Computed values

TiNiAl6(010) (C2/m), t_film = 7.8 Å by DFT (LDA) (remark: doubtful: it includes the strain energy of another functional's geometry) -> surface energy 1.61 J/m²
MgTi3C (Pm-3m), copper dopant on a magnesium site, 1 out of 7 by DFT-PBEsol -> substitution energy -0.11 eV
B20 PdAl, vanadium dopant on a palladium site, 3.12% V doping by DFT-r2SCAN -> spin polarisation near the Fermi level 7.79 %, net spin moment of the cell 3.328 μB, largest spin moment on one atom 2.531 μB
Ba4Ga (I4/m) by DFT-r2SCAN -> density of states within about 0.4 eV of the Fermi level 0.962 states/eV per atom
WFe2Al(110) (P4/mmm), t_film = 8.1 Å by DFT-r2SCAN -> mean distance to the nearest neighbour 2.439 Å, distance between the film's outermost nuclei 6.442 Å, shortest distance between two atoms 2.345 Å
CuZnP2O7 (C2), neutral Cu-on-P antisite, 33-atom cell by r²SCAN+D4 -> calculated widest gap near the Fermi level 2.699 eV, calculated gap between filled and empty levels 0.090 eV
Ge3SiC4 (Cm) by DFT-HSE06 (remark: doubtful: it includes the strain energy of another functional's geometry) -> formation energy 0.71 eV per atom
RuCo2NiAl4 (C2), iridium dopant on a ruthenium site, 1 out of 4 by r²SCAN+rVV10 -> density of states within about 0.4 eV of the Fermi level 0.291 states/eV per atom, spin polarisation near the Fermi level 25.96 %, net spin moment of the cell 3.303 μB, largest spin moment on one atom 0.874 μB